We ran MS1 on the (100) surface of LaAu2GaSn in P4/nmm (6.8 Å film) and found that its density of states within about 0.2 eV of the Fermi energy is 0.651 states/eV per atom.
When Hf$_{4}$MoPd in P4/mmm is calculated with PBEsol (remark: without LO-TO splitting), the ω$_{max}$(Γ) is 169 cm⁻¹.
We ran PBEsol+DMFT on Cr substituting for Cu in Cu3N in Pm-3m (4.17% Cr) and found that its largest persistent d-electron local moment in the paramagnet is 4.457 Bohr magnetons and its max. d-shell μ$_{inst}$ is 4.520 Bohr magnetons.
We ran LDA on an atomically thin sheet of HfZrVS$_{6}$ in R3 (1 layer thick) (remark: doubtful: it includes the strain energy of another functional's geometry) and found that its E$_{form}$ is -1.32 eV per atom.
When ordered Mg$_{0.4}$Cd$_{0.4}$Hg$_{0.2}$Se$_{0.2}$Te$_{0.8}$ in Cm is calculated with MACE-MPA-0+D3(BJ) (machine-learned potential), the E$_{form}$ is -0.52 eV per atom.
We ran HSE03 on the $\mathrm{Bi_{Sn}}$ defect in La$_{3}$SnO$_{3}$ in C2/m (1 out of 4) (remark: doubtful: the average over energy may be far from the value at the Fermi level itself, and can even change the other way) and found that its density of states within about 0.4 eV of the Fermi energy is 0.174 states/eV per atom.
When the neutral $\mathrm{V_{Pd}}$ defect (next to 6 Ba and 1 Rh) in Ba$_{6}$RhPd$_{2}$Au in R3 (supercell of 30 atoms) is calculated with v2-sregTM, the density of states within about 0.4 eV of the Fermi energy is 0.667 states/eV per atom.
When Cs2BaCd2O4 in C2/m is calculated with PBEsol, the polycrystalline shear modulus in the Voigt-Reuss-Hill approximation is 18.74 GPa, the Young's modulus (Voigt–Reuss–Hill average) is 49.14 GPa, the Poisson's ratio (Voigt–Reuss–Hill average) is 0.311, the isotropic aggregate V$_{P}$ is 3.429 km/s and the polycrystalline shear wave velocity is 1.796 km/s.
We ran PBEsol on the (101) surface of Ti4CuGa5 in P4/m (13.1 Å film) and found that its work function Φ is 3.92 eV.
We ran r2SCAN+SOC on a (100)-oriented CaRhSi surface in P4/nmm (d$_{slab}$ = 14.3 Å) and found that its work function Φ is 3.45 eV.
We ran PBEsol on CsKO in C2/m and found that its Θ$_{D}$ (elastic) is 106.6 K.
We ran HSE06 on the $\mathrm{Co_{Al}}$ defect in Cu2Sb-type MnAlGe (25% Co doping) and found that its density of states within about 0.4 eV of the Fermi energy is 0.246 states/eV per atom, its spin polarisation near the Fermi level is -2.52 %, its total magnetization of the cell is 15.94 Bohr magnetons and its maximum site-projected spin moment is 3.810 Bohr magnetons.
When the $\mathrm{Pb_{Al}}$ defect in NiAs-type AlAs (1 out of 18) is calculated with SCAN+rVV10 (remark: doubtful: it includes the strain energy of another functional's geometry), the substitution energy E$_{sub}$ is 1.98 eV.
We ran SevenNet-l3i5 (machine-learned potential) on CuZnO$_{2}$ in P3m1 and found that its E$_{form}$ is -0.87 eV per atom.
When Hg substituting for In in AuIn2 in Fm-3m (1 in 16) is calculated with PBEsol, the substitution energy E$_{sub}$ is 0.34 eV.
We ran vdW-DF2 on Ag4In in I4/m and found that its density of states within about 0.4 eV of the Fermi energy is 0.302 states/eV per atom, its polycrystalline shear modulus in the Voigt-Reuss-Hill approximation is 11.65 GPa, its Young's modulus (Voigt–Reuss–Hill average) is 32.41 GPa, its C11 is 61.42 GPa, its C12 is 38.59 GPa and its C13 is 47.25 GPa.
When a (100)-oriented AgHg$_{2}$AlSe$_{4}$ surface in I$\bar{4}$2m (d$_{slab}$ = 9.0 Å) is calculated with HSE06, the theoretical electronic band gap is 2.03 eV.
When the neutral $\mathrm{V_{Ag}}$ defect in Ba$_{2}$Mg$_{3}$Ag in R$\bar{3}$m (pure-element reservoirs, 24-atom supercell) is calculated with LDA, the formation enthalpy is 0.89 eV.
We ran PBEsol on a (110) thin film of LaCoPdP$_{2}$ (thickness ≈ 8 Å, indexed as {100} in the underlying tetragonal cell, Fe substituted for the outermost Co) and found that its density of states within about 0.2 eV of the Fermi energy is 0.698 states/eV per atom, its spin polarisation near the Fermi level is -22.36 % and its maximum site-projected spin moment is 1.696 Bohr magnetons.
When Al substituting for Sn (next to 3 Si and 1 Sn) in Sn3Si5 in P3m1 (8.33% Al) is calculated with LAK, the density of states within about 0.4 eV of the Fermi energy is 0.111 states/eV per atom.
We ran PBEsol on the $\mathrm{Li_{Au}}$ defect in LaAuCuGa$_{2}$ in Cmme (1 out of 6) and found that its substitution energy E$_{sub}$ is 0.42 eV.
We ran vdW-DF3-opt1 on a neutral Ca-on-La antisite (site 1 of 2) in CaLa3Te4 in Cmmm (32-atom cell, from the pure elements) (remark: doubtful: it includes the strain energy of another functional's geometry) and found that its formation enthalpy is -0.16 eV.
When SrPd$_{3}$CuAg in P6$_{3}$/mmc is calculated with revTPSS (remark: doubtful: it includes the strain energy of another functional's geometry), the E$_{form}$ is -0.25 eV per atom.
When a (100)-oriented ordered GaP$_{0.6}$As$_{0.4}$ surface in C2 (d$_{slab}$ = 17.5 Å) is calculated with r2SCAN, the theoretical minimum direct band gap is 1.391 eV. When GaP0.6As0.4 (alloy, F-43m) is measured, the smallest direct gap is 2.16 eV (polycrystal, 1e+17 carriers per cm³, 300 K, electroreflectance).
We ran r2SCAN on a (110)-oriented Zr$_{3}$Fe$_{2}$Cu surface in P4/mmm (d$_{slab}$ = 8.8 Å) and found that its work function Φ is 3.98 eV.
We ran LDA on Z phase (TaCrN) and found that its density of states within about 0.4 eV of the Fermi energy is 0.362 states/eV per atom.
We ran LDA on a (10-11) film of W3Te4 (about 14 Å thick, with Se for the outermost Te) and found that its work function Φ is 5.08 eV.
We ran HSE06 on the (100) surface of BaHfWN4 in P21/m (10.8 Å film) and found that its surface energy is 0.98 J/m².
We ran LDA on the (110) surface of Hf4IrAu in P4/mmm (4.6 Å film) and found that its density of states within about 0.2 eV of the Fermi energy is 1.102 states/eV per atom.
We ran r2SCAN+rVV10 on a (100)-oriented CrRu$_{3}$ surface in Imm2 (d$_{slab}$ = 5.3 Å) (remark: doubtful: it includes the strain energy of another functional's geometry) and found that its surface energy is 3.66 J/m².
When ordered Ba$_{0.5}$Sr$_{0.25}$Ca$_{0.25}$Se$_{0.5}$S$_{0.5}$ in P2/m is calculated with PBEsol, the hole conductivity effective mass (directional harmonic mean) is 0.481 m0, the polycrystalline shear modulus in the Voigt-Reuss-Hill approximation is 27.83 GPa, the Young's modulus (Voigt–Reuss–Hill average) is 69.74 GPa, the maximum phonon frequency at Γ (simulation cell) is 217.7 cm⁻¹, the mixing enthalpy with respect to P2/m Ba$_{2}$SrCaSe$_{4}$ and P2/m Ba$_{2}$SrCaS$_{4}$ is 8.155 meV atom⁻¹ and the Poisson's ratio (Voigt–Reuss–Hill average) is 0.253.
When a (010) thin film of Mg$_{3}$Ga$_{2}$Al (thickness ≈ 7 Å, indexed as {001} in the underlying tetragonal cell, In substituted for the outermost Mg) is calculated with HSE06, the theoretical electronic band gap is 0.00 eV.